Computed values

Q: What does DFT (PBEsol) give for CsLiSnBr4Cl2 in C2 (-1% biaxial strain in the (001) plane)?
A: The calculated band gap is 2.2 eV.

Task: estimate the PBEsol+DMFT result for Ta3Ru2In3 in P-62m, #189.
Answer: calculated band gap 0.0 eV

Q: What does HSE06+D3(BJ) give for HfZr2S2Se4 in P3m1 (at 3 GPa)?
A: The calculated band gap is 0.5 eV.

Q: What does r2SCAN+SOC give for V4CN3 in P2/m?
A: The calculated band gap is 0.0 eV.

Task: estimate the hybrid DFT (HSE06) result for HfSiGe2O8 in C2/m, #12.
Answer: calculated band gap 4.4 eV

Q: What does DD-PBE0 give for MgCdZn2S4 in I-42m (+0.75% uniaxial strain along [110])?
A: The calculated band gap is 3.5 eV.

Q: What does hybrid DFT (HSE06) give for MgCu2In2S5 in Cm, #8 (+1.5% biaxial strain in the (010) plane)?
A: The calculated band gap is 1.2 eV.

Task: estimate the PBEsol+DMFT result for V2Co in I4/mcm.
Answer: calculated band gap 0.0 eV

Q: What does vdW-DF-C09 give for VZnSe2 in P-4m2, #115 (on the lattice of VMnSe2)?
A: The calculated band gap is 0.0 eV.

Task: estimate the TASK result for WMo2S5Te in P3m1, #156 (+0.5% biaxial strain in the (0001) plane).
Answer: calculated band gap 0.0 eV

Task: estimate the DFT (LDA) result for Mo2S2SeTe in P3m1, #156.
Answer: calculated band gap 0.0 eV

Task: estimate the hybrid DFT (HSE06) result for TiSTe in P3m1, #156.
Answer: calculated band gap 0.0 eV

In experiments on BeSe (adamantine, F-43m), the band gap is 4.3 eV (300 K).
Task: estimate the M11 result for wurtzite beryllium selenide in P6_3mc, #186.
Answer: calculated band gap 8.2 eV

Q: What does HSEsol give for Ta4ZnGeC2 in P-6m2?
A: The calculated band gap is 0.0 eV.

Task: estimate the HISS result for Cs2GaF5 in P4/mmm.
Answer: calculated band gap 8.7 eV

Q: What does r2SCAN0 give for GeSnO3 in R-3, #148?
A: The calculated band gap is 4.7 eV.